Computed values

[HSE06] GeSe2 in P63mc (remark: doubtful): theoretical band-gap energy = 0.3 eV; vs experimental value: GeSe2 (amorphous): optical gap 2.1 eV (298 K)